PBE predicts that rhombohedral InAlCuO₄ in R3m has a mass per unit volume of 5.551 g/cm³, a mean NN distance of 1.953 Å, a lattice parameter along the a axis of 3.341 Å, a unit-cell edge length c of 25.01 Å and an average of the 4 shortest interatomic distances from the Cu site of 1.984 Å.
r2SCAN predicts that Zr3Si3N8 in R3 has a mass per unit volume of 4.712 g/cm³, a mean NN distance of 1.802 Å, a lattice parameter along the a axis of 9.242 Å, a unit-cell edge length c of 6.717 Å and an average of the 4 shortest interatomic distances from the Zr site of 2.103 Å.